Compound & Case & Method & Remark & Result \\
\hline
clean C54-TiSi2(001) surface & reaction MoO2(acac)2 → MoO(acac)2* + O* (with further changes of bonds; MoO2(acac)2 = bis(acetylacetonato)dioxomolybdenum), A = 1.57 nm², P = 10 Pa & transition-state theory on optB88-vdW//r²SCAN+rVV10 & r2SCAN+rVV10 missed its lab check on sticking probabilities; a higher saddle may lie on the way; its electronic state is in doubt; other bonds change too; the slab has a lower form & log10(k_rev/s⁻¹) at 250 °C 8.3; log10 of the reaction probability per surface collision at 250 °C 0.0 \\
clean W(110) & reaction Mo(cht)(CO)3 → Mo(cht)(CO)2* + CO* (Mo(cht)(CO)3 = tricarbonyl(cycloheptatriene)molybdenum) at a full inhibitor layer of 3-hexyne (bound by hexyne → C6H9* + ½ H2; 3.4 per nm²), A = 1.48 nm², P = 10 Pa & transition-state theory on rev-vdW-DF2//r²SCAN+rVV10 & not checked against measurements; a product has no bond to the surface, and might desorb; an unconfirmed saddle; with estimated vibrations & log10(k_rev/s⁻¹) at 250 °C 11.3 \\
clean Mo(110) & reaction Mo(CO)6 → Mo(CO)5* + CO* at a full inhibitor layer of trimethoxy(phenyl)silane (bound by SiPh(OMe)3 → SiC9H13O3* + ½ H2; 1.3 per nm²), A = 1.54 nm², P = 10 Pa & transition-state theory on r²SCAN+rVV10 & not checked against measurements; from a constrained structure, not a true saddle; with estimated vibrations & log10(k_rev/s⁻¹) at 250 °C 8.7; log10 of the reaction probability per surface collision at 250 °C 0.0 \\
clean Ru(0001) & reaction WCl5 → WCl3* + Cl* + Cl* (in which further bonds part too), A = 1.01 nm², P = 10 Pa & transition-state theory on optB88-vdW//r²SCAN+rVV10 & r2SCAN+rVV10 missed its lab check on sticking probabilities; other bonds change too & log10(k_rev/s⁻¹) at 250 °C 4.6 \\
clean TiN (100) facet & reaction Mo(PhEt)2 → Mo(PhEt)* + PhEt* (Mo(PhEt)2 = bis(ethylbenzene)molybdenum) at a full inhibitor layer of bis(dimethylamino)dimethylsilane (bound by SiMe2(NMe2)2 → SiC4H12N* + C2H6N*; 1.1 per nm²), less one molecule per cell,, A = 1.78 nm², P = 10 Pa & transition-state theory on optB88-vdW//r²SCAN+rVV10 & not checked against measurements; from a constrained structure, not a true saddle; with estimated vibrations & log10(k_rev/s⁻¹) at 250 °C 2.2 \\
amorphous HfO2 with 6.7 OH per nm² & reaction O-H* + Hf(OtBu)4 → O-Hf(OtBu)3* + tBuOH (Hf(OtBu)4 = tetrakis(tert-butoxo)hafnium) at a full inhibitor layer of butanethiol (bound by BuSH + OH* → C4H9S* + H2O; 3.3 per nm²), less one molecule per cell,, 1.19 nm² cell, gas at 10 Pa & transition-state theory on HSE06-D3(BJ)//r²SCAN+rVV10 & not checked against measurements; an unconfirmed saddle; one patch of a glass that a learned potential made; with estimated vibrations & log10(k_rev/s⁻¹) at 250 °C 11.3; log10 of the reaction probability per surface collision at 250 °C -4.2 \\
non-crystalline Al2O3 with 7.2 surface OH groups per square nanometer & reaction O-H* + Mo(NMe2)4 → O-Mo(NMe2)3* + HNMe2 (Mo(NMe2)4 = tetrakis(dimethylamido)molybdenum) at a full inhibitor layer of bis(dimethylamino)dimethylsilane (bound by SiMe2(NMe2)2 + H* → SiC4H12N* + C2H7N; 1.8 per nm²), less one molecule per cell,, A = 1.11 nm², P = 10 Pa & transition-state theory on rev-vdW-DF2//r²SCAN+rVV10 & not checked against measurements; an unconfirmed saddle; one patch of a glass that a learned potential made; the slab has a lower form; with estimated vibrations & log10(k_rev/s⁻¹) at 250 °C 8.7; log10 of the reaction probability per surface collision at 250 °C -5.4 \\
clean Cu(111) & reaction MoCl5 → MoCl4* + Cl* at a full inhibitor layer of butylphosphonic acid (bound by BuPO3H2 → PC4H10O3* + ½ H2; 5.4 per nm²), A = 1.48 nm², P = 10 Pa & transition-state theory on r²SCAN+rVV10 & not checked against measurements; a higher saddle may lie on the way; a lower path may exist; from a constrained structure, not a true saddle; the inhibitors move aside, over an unknown barrier; the top may be a constrained point on the way into the layer; with estimated vibrations & log10(k_rev/s⁻¹) at 400 °C 7.1 \\